Simulation summary

When an O atom (bonded to 4 Zn; 3.52 Å from the defect) at interstitial H (charge +1; as a hydroxyl; nearest metals Zn at 2.4 Å, Zn at 2.5 Å, Zn at 2.6 Å, In at 2.7 Å and Zn at 3.0 Å) in amorphous indium zinc oxide with an atomic In:Zn ratio of 1:2 is calculated with HSE06 on r²SCAN geometries (remark: such values missed their lab check; a learned potential made the glass), the ¹⁷O QCC (C_Q) is 2.25 MHz.
When an O atom (bonded to 1 In and 2 Ga at 1.83 to 2.14 Å) (the lower in coupling of 2 such) in amorphous indium gallium oxide with an atomic In:Ga ratio of 1:5 (defect-free quenched configuration #5) is calculated with LAK on r²SCAN geometries (remark: such values missed their lab check; a learned potential made the glass), the ¹⁷O QCC (C_Q) is 3.82 MHz.